At the r2SCAN meta-GGA level, Fe on Si's site near the interface of pseudomorphic Si0.75Ge0.25 on Si(001) (interface 1, 2.1 Å into Si₀.₇₅Ge₀.₂₅, 4×Si coordination) (remark: one site in one model; shallow levels aren't counted) shows an energetically favoured charge state with EF at the top of the Si₀.₇₅Ge₀.₂₅ valence band of 0.00 e and an equilibrium charge state with EF at the conduction band edge of Si₀.₇₅Ge₀.₂₅ of -1 e.